Computed values

With r2SCAN meta-GGA, we obtain for an O atom (bonded to 3 Ga; to 2 Ga without the defect; 2.75 Å from the defect) at interstitial H (charge -1; as H on metal; nearest metals Ga at 1.5 Å, Ga at 2.6 Å, Ga at 3.4 Å, Ga at 3.4 Å and Ga at 3.5 Å) in Ga2O3 with an amorphous structure (remark: such values missed their lab check; a learned potential made the glass; usually not the lowest form at this charge) a quadrupole coupling C_Q of ¹⁷O of 4.50 MHz and a field-gradient asymmetry η of 0.63. With a mean-field microkinetic model on RPBE//rev-vdW-DF2 (worse than guessing on published processes), we obtain for thermally driven ALD of molybdenum on Mo(111) with [MoCp(η3-C3H5)(CO)2] in the first half-cycle and O3 in the second (doses: 10 Pa for 2 s then 100 Pa for 10 s, with 5 s purges) (remark: this model missed its lab check; the growth of metal is probably false, as such processes give oxides; the precursor already loosens a ligand as it lands; the model has no sink for the precursor's carbon, so any that stays limits growth; saturation is unsure, as dense layers rebuild the surface; no growth of Mo, with solid Mo4O11 favoured; that may be false, as this functional puts deposition too far uphill) a net Mo growth per cycle (100 °C) of 0.00 atoms/nm² and a net Mo growth per cycle (200 °C) of 0.00 atoms/nm². Calculations on O-deficient, Sc-doped monoclinic ZrO2 (P21/c), 12.5% of cation sites holding Sc and 3.12% of O sites empty for charge neutrality (on a (001) polar-phase template at 0% epitaxial strain, in its own energetically favored orientation, one Zr28Sc4O62 quasirandom configuration) with r²SCAN+rVV10 yield a monoclinic angle of 98.7 degrees, a volume per cation site of 34.70 Å³ and a mean in-plane stress (positive if tensile) of -1.7 GPa. With rev-vdW-DF2, we obtain for a single B adatom on bare CoSi2(111), ending in a Si-Co-Si trilayer (remark: the same calculation in r2SCAN+rVV10 missed its lab check on barriers; it lies within the top layers, so is no ordinary adatom) a hopping diffusion barrier in the easiest direction of 1.084 eV. Calculations on the etch step (*N)2(*NH)SnF + HF(g) + H2O(g) → (*N)2SnF2···*NH2 + H2O(g) (HF adding across the Sn-N back bond (to *NH), with H2O as the proton's relay; Sn in place of the reacting Si atom) on (0001) face of beta-Si3N4 carrying 6.0 NH2 and 6.0 NH groups per square nanometer (in-plane cell area of 1.50 nm²) with transition-state theory on rev-vdW-DF2//r²SCAN+rVV10 (remark: r2SCAN+rVV10 missed its lab check on barriers; a lower path may exist) yield a log10 of the rate constant of crossing the barrier in s⁻¹ (from the adsorbed state, 25 °C) of -5.2, a log10 of the rate constant of crossing the barrier in s⁻¹ (from the adsorbed state, 250 °C) of 2.1 and a log10 of the rate constant of crossing the barrier in s⁻¹ (from the adsorbed state, 600 °C) of 6.0. Calculations on a Ga atom (bonded to 4 O; 2.82 Å from the defect) at an O vacancy (charge 0; the missing O was bonded to 3 Ga and 1 Zn; nearest metals Ga at 1.4 Å, Ga at 1.8 Å, Zn at 2.6 Å, Ga at 2.8 Å and Ga at 3.5 Å) in amorphous GaZnO_x (Ga/Zn = 5/1) with r2SCAN meta-GGA (remark: not checked against measurements; a learned potential made the glass; includes a lasting rearrangement of the glass; with the core hole its sign may differ) yield an initial-state Ga 1s binding-energy shift (relative to its element's mean in the defect-free film) of -0.21 eV and an initial-state Ga 1s binding-energy shift (relative to the same atom without the defect) of -0.28 eV. Calculations on a surface O atom (bonded to 2 Sn, and to In of the adsorbate; 0.7 Å below the adsorbate-free surface's top heavy atom; one of 2 alike) beside the adsorbed product of the step O-H* + O-InMe2* → (O)2InMe* + CH4 (earlier: InMe3 binds at O-H and loses Me as CH4) on hydroxylated rutile SnO2(110), with 4.7 terminal OH and 4.7 bridging OH per nm² (coverage 0.78 per nm²) with r²SCAN on r²SCAN+rVV10 geometries (remark: the product may have lower forms) yield a Bader charge of O (ground state) of -1.27 e and a Bader charge of O (with the core hole, counting its charge) of -0.79 e. Calculations on S on O's site next to interstitial Na in alpha-quartz SiO2 (P3221) (charge 0, spin 1/2, about C1 symmetry, nucleus: O with 2 Si at 1.59 to 1.73 Å and 1 Na at 2.48 Å, 1.73 Å from the atom with the most spin) with PBEsol on HSE06 geometries yield an isotropic ¹⁷O hyperfine coupling a of -109 MHz, an axial ¹⁷O hyperfine coupling b (A∥ = a + 2b) of -17.0 MHz, a quadrupole coupling eQVzz/h of ¹⁷O of -4.36 MHz and a net spin on the atom (in its Voronoi cell) of 0.122 electrons. With DFT (PBEsol), we obtain for polar o-HfO2 with 6.25% of the cations replaced by Gd and 1.56% of the O sites left vacant as compensation ((111) epitaxial film, biaxial strain of -1%, alloy modelled by one Hf30Gd2O63 SQS, spatially uniform switching by oxygen transit through the metal planes, via Pbcm) (remark: not checked against measurements) a switching barrier of 155.1 meV per formula unit, an energy of the reversed state relative to the start, with the dopants left in place of 6.3 meV per formula unit and a spontaneous polarization (half the charge switched along c) of 66.2 μC/cm². Calculations on Pt on Al's site in wurtzite AlN (P63mc) (charge 0, spin 3/2, about C3v symmetry, nucleus: Al with 4 N at 1.89 to 1.91 Å, 5.02 Å from the atom with the most spin) with r²SCAN on HSE06 geometries (remark: the isotropic part lacks core polarization) yield an isotropic ²⁷Al hyperfine coupling a of 3.01 MHz and an axial ²⁷Al hyperfine coupling b (A∥ = a + 2b) of 0.45 MHz. With r²SCAN on HSE06 geometries, we obtain for sulfur replacing phosphorus next to oxygen replacing phosphorus (SP–OP) in zinc-blende indium phosphide (charge +1, spin 1/2, about Cs symmetry, nucleus: In with 4 P at 2.55 to 2.58 Å, 4.39 Å from the atom with the most spin, mean of 2 alike) (remark: this charge is never the stable one; the isotropic part lacks core polarization; in a test radical the isotropic part was over 25% off the all-electron value) an isotropic ¹¹⁵In hyperfine coupling a of 107 MHz and an axial ¹¹⁵In hyperfine coupling b (A∥ = a + 2b) of 4.44 MHz. Calculations on an In atom (neighbours O at 2.13, 2.15, 2.18 and 2.31 Å; H at 1.78 Å; nearest metal Ga at 3.18 Å; 1.78 Å from the defect) at an O vacancy holding one H (charge -1; as H on metal; the missing O was bonded to 2 In and 2 Ga; nearest metals Ga at 2.3 Å, In at 2.3 Å, Ga at 2.5 Å, In at 2.7 Å and Ga at 2.8 Å) in amorphous InGaO_x (In/Ga = 1/1) with HSE06 on r²SCAN geometries (remark: such values missed their lab check, which had only other elements; a learned potential made the glass; it may ionize in a larger cell; metals trap two of the electrons, and in HSE06 such forms are almost never as stable as charge +1) yield a quadrupole coupling C_Q of ¹¹⁵In of -281 MHz and a field-gradient asymmetry η of 0.66. Calculations on a Ga atom (bonded to 4 O; 3.65 Å from the defect) at interstitial H (charge -1; as H on metal; nearest metals Zn at 1.6 Å, Zn at 1.7 Å, In at 3.1 Å, In at 3.4 Å and Zn at 3.4 Å) in a-InGaZnO (In:Ga:Zn = 5:1:6) with r2SCAN meta-GGA (remark: such values missed their lab check; a learned potential made the glass; usually not the lowest form at this charge; includes a lasting rearrangement of the glass) yield a quadrupole coupling C_Q of ⁷¹Ga of -9.3 MHz and a field-gradient asymmetry η of 0.55. With r²SCAN+rVV10, we obtain for a near-interface Ge dangling-bond defect backed by one Ge and two Si at SiO2 on relaxed Si0.75Ge0.25(001) (1.4 Å into the Si0.75Ge0.25 from interface 1, total charge 0, reaction: Ge• + HF → Ge-F + H) (remark: one path at one site in one model; the released atom ends up bonded, not free; not checked against measurements) an energy of the initial state relative to the neutral dangling bond alone and HF in the gas of -0.32 eV, an energy of the transition state relative to the neutral dangling bond alone and HF in the gas of 1.34 eV and an energy of the final state relative to the neutral dangling bond alone and HF in the gas of 0.23 eV. With r²SCAN+rVV10, we obtain for the reaction La-O + HBr → La-Br + H-O of one molecule with one La-O bond in amorphous-phase La2Si2O7 (product configuration, at one 2.41 Å La–O bond chosen for a low transition state, attacked La bonded to 7 O, leaving O bonded to 1 Si and 2 La at 97° and 121° to it) (remark: a learned potential made the glass; other bonds change too; the molecule falls apart with no barrier; the attacked bond doesn't fully break) a distance from the attacked La to the leaving O of 2.74 Å, a distance from the attacked La to the molecule's Br of 3.35 Å, a distance from the molecule's Br to the transferred H of 2.23 Å and a distance from the leaving O to the transferred H of 0.99 Å. Calculations on B migration by the interstitial mechanism in CaF2 (Fm-3m) (path: the lowest for long-range travel, charge -1) with r2SCAN meta-GGA (remark: a rival form or path lies close; the supercell may bias an open shell's anisotropy; not checked against measurements) yield a lowest principal value of the saddle's elastic dipole less the ground state's orientation average (positive if it expands the crystal) of -4.6 eV, a middle principal value of the saddle's elastic dipole less the ground state's orientation average (positive if it expands the crystal) of -2.5 eV and a highest principal value of the saddle's elastic dipole less the ground state's orientation average (positive if it expands the crystal) of 6.5 eV.